A B interstitial (B_i) in baddeleyite-type HfO2 (overall spin moment 1 μB when the defect charge is +2, 0 μB when it is +1, metastable arrangement when it is +1) was studied in HSE06 hybrid DFT (remark: one charge is never the lowest (negative U)), where its mass-weighted displacement ΔQ between charge states +2 and +1 equals 3.16 amu^½ Å and its maximum atomic displacement between charge states +2 and +1 equals 0.20 Å.
Within rev-vdW-DF2, the band of the O-H stretch of hydrogen-bonded OH bonded to Si (the lower in wavenumber of 2 such; one mode per cell) at the reacting site after the step O-H* + Hf(MeCp)2Me(OMe) → O-Hf(MeCp)2(OMe)* + CH4 on α-cristobalite SiO2(101) with 4.9 single silanols per nm² (1.6 nm² cell) (remark: such values missed their lab check in r2SCAN+rVV10; the product may have lower forms) is found to have a harm. freq. of 3308 cm^-1.
a C vacancy near the interface of SiO2 on 4H-SiC(11-20) (0.8 Å into the 4H-SiC from interface 2, at a site bonded to 1 O + 3 Si) was studied in r2SCAN meta-GGA (remark: one site in one model; one charge is only metastable; the defect moves or rebonds away from this site; includes a wider rearrangement of the stack; the same calculation in HSE06 missed its lab check), where its (0/-1) charge transition level above the VBM of 4H-SiC equals 3.31 eV.
Within transition-state theory on rev-vdW-DF2//r2SCAN+rVV10, the reaction O-H* + MoOCl4 → O-MoOCl3* + HCl (first ligand exchange) on hydroxylated (0001) surface of α-Al2O3 with a bridging OH density of 15.3 nm⁻² (1.37 nm² surface cell) (remark: r2SCAN+rVV10 missed its lab check on barriers; a lower path may exist; the products lie above the transition state) is found to have a log10 r (r in s⁻¹ per free site), from the gas phase at 1 Torr and 300 °C of 4.4, a log10 r (r in s⁻¹ per free site), from the gas phase at 1 Torr and 400 °C of 3.9, a log10[k(100 °C)/s⁻¹], starting from an intermediate of 7.8, a log10[k(200 °C)/s⁻¹], starting from an intermediate of 8.9, a log10[k(300 °C)/s⁻¹], starting from an intermediate of 9.6 and a log10[k(400 °C)/s⁻¹], starting from an intermediate of 10.2.
gaseous SiHFBr2 (name: dibromofluorosilane) was studied in binary-encounter-Bethe (BEB) theory on Hartree-Fock orbitals with an ωB97M-V threshold (remark: not checked against measurements), where its total electron-impact ionization cross section at 100 eV equals 10.6 Å², its total electron-impact ionization cross section at 200 eV equals 8.25 Å², its total electron-impact ionization cross section at 500 eV equals 4.79 Å² and its total electron-impact ionization cross section at 1000 eV equals 2.89 Å².
Hf(NO3)4 adsorbed on a full inhibitor layer of acetylacetone (enol) (bound by Hacac → C5H7O2* + ½ H2; 2.5 per nm²) on bare Ru(0001) (1.57 nm² cell) was studied in transition-state theory on optB88-vdW//r2SCAN+rVV10 (remark: not checked against measurements; it binds more strongly between the inhibitors; the adsorbed precursor is ionized, so this holds only at about one per cell; with estimated vibrations), where its Arrhenius parameter Ea of molecular desorption at 250 °C equals 1.08 eV, its log10(k_des/s⁻¹) for molecular desorption at 150 °C equals 4.8, its log10(k_des/s⁻¹) for molecular desorption at 250 °C equals 7.2 and its log10(k_des/s⁻¹) for molecular desorption at 350 °C equals 8.9.
Within HSE06 on r2SCAN geometries, an O atom (bonded to 3 In; to 2 In and 1 Zn without the defect; 2.03 Å from the defect) at an O vacancy (charge +2; the missing O was bonded to 3 In; nearest metals In at 2.1 Å, In at 2.2 Å, In at 2.2 Å, Zn at 3.0 Å and In at 3.2 Å) in amorphous InGaZnO4 (a-InGaZnO4) (remark: such values missed their lab check; a learned potential made the glass) is found to have a ¹⁷O C_Q of 6.19 MHz.
Within HSE06 on r2SCAN geometries, an O atom (bonded to 1 In and 2 Ga; 3.18 Å from the defect) at an O vacancy holding one H (charge -1; as H on metal; the missing O was bonded to 3 Ga; nearest metals Ga at 1.4 Å, Zn at 2.0 Å, Ga at 2.3 Å, Zn at 3.0 Å and Ga at 3.2 Å) in amorphous In-Ga-Zn-O (In:Ga:Zn = 1:2:1) (remark: such values missed their lab check; a learned potential made the glass; metals trap two of the electrons, and in HSE06 such forms are almost never as stable as charge +1) is found to have a ¹⁷O C_Q of 3.66 MHz.
the gas-phase ion-pair formation e⁻ + GaMe2(OCH2CF3) → GaMe2⁺ + OCH2CF3⁻ + e⁻ was studied in PBE0-D3(BJ)//ωB97X-D3(BJ) (remark: not checked against measurements), where its thermodynamic threshold energy at 0 K equals 7.68 eV.
Within detailed balance with unit sticking on r2SCAN+rVV10//rev-vdW-DF2, O2 on the Si/Ti-terminated (0001) surface of Ti5Si3 (remark: the same calculation in rev-vdW-DF2 missed its lab check on binding energies; run without spin, with rev-vdW-DF2's change with spin added; the program warned about an electronic state; some starts fell apart, so it may be short-lived) is found to have a log10 k_des (s⁻¹) at 200 °C of -7.0, a log10 k_des (s⁻¹) at 300 °C of -2.9 and a log10 k_des (s⁻¹) at 400 °C of -0.1.
single W atom on free-standing monolayer 1H-WSe2 with one Se of the top layer substituted by O (adsorption site on approach from below) was studied in r2SCAN+rVV10, where its Bader charge on the W atom equals 0.34 e, its Hirshfeld atomic spin moment, W equals 4.77 μB, its N↑ − N↓ equals 6 μB and its nearest-neighbor W–Se distance equals 2.71 Å.
Within rev-vdW-DF2, the dechlorination step TiCpCl3* + AlCl2* → TiCpCl2* + AlCl3* on the Al termination of Al3Ti(110) (remark: this method puts whole depositions too far uphill) is found to have a reaction energy relative to isolated adsorbed species, without coadsorbate interactions of -1.07 eV.
the gas-phase oxidative addition RhCl(CO) + CH3CH2I → Rh(C2H5)ClI(CO) was studied in ωB97M-V//ωB97X-D3(BJ) (remark: this method missed its lab check on transition metals' reaction enthalpies), where its molar reaction enthalpy ΔrH at T = 298 K equals -148.1 kJ/mol, its reaction Gibbs free energy (T = 100 °C, p = 1 bar) equals -83.8 kJ/mol, its reaction Gibbs free energy (T = 200 °C, p = 1 bar) equals -66.5 kJ/mol, its reaction Gibbs free energy (T = 300 °C, p = 1 bar) equals -49.4 kJ/mol and its reaction Gibbs free energy (T = 400 °C, p = 1 bar) equals -32.4 kJ/mol.
Within r2SCAN+rVV10, ClF3 adsorbed on Si(100)-(2×1), with one NH2 and one H on each dimer, and every NH2 on the same side of the row (coverage 0.85 per nm², intact) (remark: not checked against measurements; at best metastable, as a reacted form is lower in r2SCAN+rVV10) is found to have a binding energy to the surface (negative if bound) of -1.21 eV.
Within a collision-limit estimate on PBE0-D3(BJ), the gas-phase reaction CdF2 → CdF + F (remark: not checked against measurements) is found to have an upper-limit estimate of log10(k∞ / s⁻¹) at T = 200 °C of -28.8, an upper-limit estimate of log10(k∞ / s⁻¹) at T = 300 °C of -20.8 and an upper-limit estimate of log10(k∞ / s⁻¹) at T = 400 °C of -15.2.
Ir* on Ir(111) in the presence of 16.5 preadsorbed Si* per nm² (surface cell area 1.03 nm²) was studied in optB88-vdW//rev-vdW-DF2 (remark: the same calculation in rev-vdW-DF2 missed its lab check on clean surfaces; the surface itself rearranges; the layer has a lower arrangement that the search missed; the layer is metastable), where its E_f vs. bulk Ir equals -0.84 eV and its E_ads − E_ads(clean surface), positive if weaker equals -2.57 eV.
The reaction N-H* + N-GaMe2* → (N)2GaMe* + CH4 (later ligand exchange; following N-H* + GaMe3 → N-GaMe2* + CH4; the grafted Ga is bonded to one N and one NH2 of the surface) on GaN(10-10) with NH2 on every surface Ga and H on every surface N, one per atom (0.99 nm² surface cell) was studied in r2SCAN+rVV10 (remark: not checked against measurements; other bonds change too), where its reaction energy to the separated products equals 0.73 eV, its pre-desorption reaction energy (to adsorbed products) equals 0.58 eV and its desorption energy of the gaseous product equals 0.15 eV.
Within r2SCAN meta-GGA, Sn on In's site in zinc-blende InP (F-43m) (charge +1, atom: P with 1 Sn at 2.53 Å and 3 In at 2.60 Å, 2.5 Å from the defect) is found to have a ground-state partial charge on phosphorus from Bader analysis of -0.82 e and a shift in the QTAIM atomic charge of P from its value in the defect-free crystal of 0.00 e.
Within TASK on r2SCAN+rVV10 geometries, tetragonal (P4mm) PbTiO3(001) sandwiched between SrO-terminated SrRuO3(001) electrodes under short-circuit conditions (17 cation planes thick, ending in TiO2, cubic perovskite SrRuO3 strained to fit the film, abrupt single-domain model, with Hf in place of all the outermost cations at its top interface, polarized toward the top interface) (remark: not checked against measurements; sensitive to spin; a band edge is near the Fermi level in r2SCAN+rVV10, so carriers may spill into the film) is found to have an out-of-plane electric field Ez inside the film (negative if antiparallel to P) of -5.1 MV/cm.
gaseous CH2F2 (name: difluoromethane) was studied in ωB97X-D3(BJ), where its center–ligand internuclear distance R(C–H) equals 1.093 Å, its center–ligand internuclear distance R(C–F) equals 1.360 Å, its F–C–F angle equals 109 deg, its F–C–H angle equals 109 deg and its H–C–H angle equals 113 deg.
SiCl adlayer on the Si-terminated Mo3Si (110) facet (surface cell area 1.35 nm²) was studied in RPBE//rev-vdW-DF2 (remark: not checked against measurements; at best metastable in rev-vdW-DF2; lies above a mixture of thinner and denser layers in rev-vdW-DF2), where its E_f/adsorbate (mean) at 10.3 per nm², gas references SiH4, HCl and H2 equals -0.38 eV and its E_f/adsorbate (mean) at 11.1 per nm², gas references SiH4, HCl and H2 equals -0.20 eV.
NiCp2 adsorbed on bare cubic TaN(100), distorted (non-dissociative adsorption, θ = 0.65 nm⁻²) was studied in rev-vdW-DF2 (remark: partly dissociated, with a bond stretched by over 18%; the thin slab distorts; the surface is metastable, as it has a lower form), where its shortest interfacial Ni-Ta bond, adsorbate Ni to substrate Ta equals 2.60 Å.
Cr on Ti's site at the stacking fault on (001) in TiSi2 (Fddd) (with a shift of 1/4[110], axes b < a < c) was studied in PBEsol on r2SCAN geometries (remark: not checked against measurements), where its E_seg at the site nearest the fault plane, negative for binding equals -0.042 eV and its segregation energy at the lowest-energy site near the fault (negative = bound) equals -0.056 eV.
Within r2SCAN meta-GGA, polar orthorhombic Hf0.5Zr0.5O2 whose cation sites are 6.25% La and 3.12% Ge, with 1.56% of the O sites vacant to compensate (fully relaxed Zr15Hf14La2GeO63 supercell, one special quasi-random structure) (remark: not checked against measurements) is found to have a tr(ε∞)/3 of 4.79.
Within detailed balance with unit sticking on rev-vdW-DF2, SiH2F2 on the Ni/Si-terminated (111) surface of NiSi (remark: this method missed its lab check on binding energies) is found to have a log10 k_des (s⁻¹) at 200 °C of 12.7, a log10 k_des (s⁻¹) at 300 °C of 13.0 and a log10 k_des (s⁻¹) at 400 °C of 13.2.
Within PBE0-D3(BJ)//ωB97X-D3(BJ), the gas-phase ion-pair formation e⁻ + PCl2(NEt2) → PCl(NEt2)⁺ + Cl⁻ + e⁻ (remark: not checked against measurements) is found to have a thermodynamic threshold energy at 0 K of 6.46 eV.
the first transition state in the aqueous cleavage of the Si-O bond of Si-OH at a corner of the cube Si8O12, whose other corners bear H (a cluster model of SiO2) by HF2⁻ (3 further explicit waters, etchant at 1 mol/L, associative path; at this point: Si-F forms and H transfer) was studied in B3LYP-D4/C-PCM, where its Si(central)–O(leaving) bond length equals 1.687 Å, its magnitude of the imaginary vibrational frequency equals 127 cm^-1, its bond-forming Si–F distance equals 2.242 Å and its angle θ between the incipient bond and the bond to the leaving group (LG) equals 178 deg.
Within r2SCAN meta-GGA, an In atom (bonded to 6 O at 2.13 to 2.46 Å) in amorphous In-Ga-Zn-O (In:Ga:Zn = 2:1:2) (pristine, quenched model 1) (remark: such values missed their lab check, which had only other elements; a learned potential made the glass) is found to have a C_Q(¹¹⁵In) of 120 MHz and an EFG asymmetry parameter η of 0.88.
HfBr4 adsorbed on the bare (110) facet of Mo (non-dissociative adsorption, θ = 0.89 nm⁻²) was studied in r2SCAN+rVV10 (remark: partly dissociated, with a bond stretched by over 18%), where its deformation energy of the substrate equals 0.28 eV, its E_def(adsorbate) equals 4.23 eV, its ΔE_int of the deformed adsorbate and slab equals -8.56 eV, its ΔEc,nl on adsorption (nonlocal dispersion term) equals -0.96 eV, its change in zero-point vibrational energy on adsorption equals 0.00 eV and its highest harmonic wavenumber of the adsorbate equals 231 cm^-1.
Within r2SCAN+rVV10, an isolated slab with 6 metal-atom layers built from bulk ferroelectric Pca21 ZrO2 in the (001) orientation (polar axis [001], coverage of 2 H2O per 27 Å² on each face, with 1 H⁺ per 27 Å² shifted from the positive face to the negative face) (remark: not checked against measurements) is found to have a γ_surf (mean of both faces, relative to the crystal and free H2O at 0 K) of -0.2 J/m2, an energy with respect to the bulk monoclinic (P21/c) phase and isolated H2O at 0 K of -19.3 meV per cation and a parent-crystal ΔE vs. bulk monoclinic (P21/c) of 34.8 meV per cation.
H3PO4-promoted hydrolytic cleavage of the Si–O bond of Si(NHSiH3)2(OH)-OSiH3 (a cluster representing silicon oxynitride) in water (3 added explicit waters, c(etchant) = 1 mol/L, along the associative path) was studied in r2SCAN-D4/SMD//B3LYP-D4 (remark: this method missed its lab check), where its overall free-energy barrier ΔG‡ (25 °C, largest climb from the reactants or any earlier minimum) equals 62.9 kJ/mol and its log10 of the pseudo-first-order Eyring rate constant per bond in s⁻¹ at 25 °C and 1 mol/L etchant equals 1.8.
Within r2SCAN meta-GGA, an As substitutional on O (As_O) in rutile SnO2 is found to have a closest arsenic–tin distance, charge state 0 of 2.37 Å and an As off-site displacement, q = 0 of 0.60 Å.